DFT results

r²SCAN+rVV10 gives an isolated ZnO(110) slab of 10 cation planes built from the B1 (Fm-3m) phase (double-sided adsorption, 3 H2O per side per (2×2) cell of 51 Å²) (remark: not checked against measurements) a mean bond length in cation plane 1 from each surface, averaged over both sides of 2.016 Å, a mean bond length in cation plane 2 from each surface, averaged over both sides of 2.109 Å, a mean bond length in cation plane 3 from each surface, averaged over both sides of 2.126 Å, a mean bond length in cation plane 4 from each surface, averaged over both sides of 2.129 Å and a mean bond length in cation plane 5 from each surface, averaged over both sides of 2.130 Å.